Calculated properties

1. AuHf$_4$N$_2$S (P$\bar{6}$m2, #187): r2SCAN electronic density of states near the Fermi level (within about 0.2 eV) 0.329 states/eV per atom
2. CuHfNiRh (Pmmm, #47), (001) plane strained biaxially by +0.8%: PBEsol electronic density of states near the Fermi level (within about 0.2 eV) 0.279 states/eV per atom, average v$_F$ 2.991 10⁵ m/s, ΔE vs. the undeformed cell 1.675 meV per atom, mean in-plane stress σ$_∥$ (positive = tensile) 2.403 GPa
3. NiPtV$_6$ (Pm$\bar{3}$, #200): r2SCAN+SOC electronic density of states near the Fermi level (within about 0.2 eV) 1.286 states/eV per atom
4. In8SnPb (C2/m), -2.4% biaxial strain in the (010) plane: r2SCAN electronic density of states near the Fermi level (within about 0.2 eV) 0.430 states/eV per atom
5. Mn$_3$Ni (Pm$\bar{3}$m, #221): PBEsol (remark: doubtful) electronic density of states near the Fermi level (within about 0.2 eV) 1.340 states/eV per atom, average v$_F$ 2.698 10⁵ m/s, Hill-averaged shear modulus G$_H$ 161.5 GPa, aggregate Young's modulus Y (VRH) 410.4 GPa, elastic stiffness constant C$_{11}$ 432.7 GPa, elastic stiffness constant C$_{12}$ 230.7 GPa
6. Ge$_2$SrZn$_2$ (P$\bar{3}$m1, #164), constrained to the SrSn$_2$Ge$_2$ lattice: LDA electronic density of states near the Fermi level (within about 0.2 eV) 0.616 states/eV per atom
7. AgAuSn$_8$ (C222, #21), (100) plane strained biaxially by +2%: r2SCAN+SOC (remark: doubtful) electronic density of states near the Fermi level (within about 0.2 eV) 0.426 states/eV per atom, ΔE vs. the undeformed cell 5.574 meV per atom
8. GaLaNiZn (R3m, #160): HSE06 electronic density of states near the Fermi level (within about 0.2 eV) 0.583 states/eV per atom, average v$_F$ 3.952 10⁵ m/s
9. CHfSZr (P6$_3$mc, #186): r2SCAN electronic density of states near the Fermi level (within about 0.2 eV) 0.197 states/eV per atom
10. Cu$_5$Fe$_4$ (I4/mmm, #139): rVV10 electronic density of states near the Fermi level (within about 0.2 eV) 0.662 states/eV per atom, spin polarization near the Fermi level -40.32 %, largest local magnetic moment (spin contribution) 2.389 μ_B
11. Al4N2PSb (Pm): PBEsol electronic density of states near the Fermi level (within about 0.2 eV) 0.115 states/eV per atom, Hill-averaged shear modulus G$_H$ 46.83 GPa, aggregate Young's modulus Y (VRH) 122.7 GPa, Poisson's ratio (Hill) 0.310, longitudinal wave velocity of the polycrystalline aggregate 6.761 km/s, transverse sound velocity v$_t$ of the polycrystalline aggregate 3.548 km/s
12. TiRh4Al3 (I4/mmm): r2SCAN electronic density of states near the Fermi level (within about 0.2 eV) 0.584 states/eV per atom
13. AlAuFeTa (F$\bar{4}$3m, #216): r2SCAN (remark: not the ground state) electronic density of states near the Fermi level (within about 0.2 eV) 0.451 states/eV per atom, average v$_F$ 4.677 10⁵ m/s, spin polarization near the Fermi level -44.51 %, largest local magnetic moment (spin contribution) 2.260 μ_B
14. Al$_2$AsB$_2$N$_3$ (Cmm2, #35): r2SCAN+D4 electronic density of states near the Fermi level (within about 0.2 eV) 0.066 states/eV per atom
15. As$_2$GaIn$_2$N (P3m1, #156): r2SCAN+SOC electronic density of states near the Fermi level (within about 0.2 eV) 0.078 states/eV per atom
16. CuHfSc$_2$ (P4/mmm, #123): r2SCAN electronic density of states near the Fermi level (within about 0.2 eV) 1.021 states/eV per atom, average v$_F$ 2.797 10⁵ m/s, ħω_p (directional average) 3.835 eV, in-plane Drude plasma frequency 4.190 eV, Drude plasma energy ħω_p along the c axis 3.000 eV, ρ × λ (directional average) 11.58 10⁻¹⁶ Ω m²
17. PMCA copper zinc tin sulfide, (001) plane strained biaxially by -3.6%: rVV10 electronic density of states near the Fermi level (within about 0.2 eV) 0.101 states/eV per atom, ΔE vs. the undeformed cell 13.90 meV per atom, mean in-plane stress σ$_∥$ (positive = tensile) -3.031 GPa
18. Tl3H2Cl (Immm), at 1.5 GPa: r2SCAN electronic density of states near the Fermi level (within about 0.2 eV) 0.235 states/eV per atom
19. Ag$_5$Pd (Cmmm, #65), (100) plane strained biaxially by +2.4%: LDA (VWN) electronic density of states near the Fermi level (within about 0.2 eV) 0.290 states/eV per atom
20. AsGa$_2$In$_2$Sb$_3$ (P3m1, #156), (0001) plane strained biaxially by +1.5%: HSE06 electronic density of states near the Fermi level (within about 0.2 eV) 0.040 states/eV per atom, ΔE vs. the undeformed cell 4.470 meV per atom, mean in-plane stress σ$_∥$ (positive = tensile) 1.525 GPa
21. LaPt$_2$Y (Amm2, #38): r2SCAN+SOC electronic density of states near the Fermi level (within about 0.2 eV) 0.644 states/eV per atom, average v$_F$ 4.597 10⁵ m/s
22. AlLa$_2$OSr (P4/mmm, #123): r2SCAN electronic density of states near the Fermi level (within about 0.2 eV) 0.417 states/eV per atom, ħω_p (directional average) 3.028 eV, in-plane Drude plasma frequency 3.247 eV, Drude plasma energy ħω_p along the c axis 2.534 eV, ρ × λ (directional average) 25.99 10⁻¹⁶ Ω m², in-plane ρλ product 22.83 10⁻¹⁶ Ω m²
23. Nb$_2$C (niobium subcarbide) (P$\bar{3}$m1, #164), -1.2% [0001] uniaxial strain: rSCAN electronic density of states near the Fermi level (within about 0.2 eV) 0.370 states/eV per atom, average v$_F$ 3.312 10⁵ m/s, ΔE vs. the undeformed cell 2.561 meV per atom, uniaxial stress (tension positive) -4.817 GPa
24. Lu$_3$N$_2$ (P$\bar{3}$m1, #164), constrained to the Sc$_3$N$_2$ lattice: HSE06 electronic density of states near the Fermi level (within about 0.2 eV) 0.205 states/eV per atom